DFT results

When AlTaO₄(110) surface (space group I4₁md, no. 109) (d_slab = 9.2 Å) is calculated with GGA-PBE, the mean nearest-neighbour distance is 1.882 Å, the film thickness t from the outermost nuclear positions is 8.889 Å and the minimum interatomic distance is 1.857 Å. Measurements on SiO2 (quartz, P3121) find a mean surface energy of 0.78 J/m² (powder). When the (0001) surface of alpha-quartz SiO2 (space group P3221) (5.5 Å film) is calculated with GGA-PBEsol, the γ_surf is 2.34 J m⁻².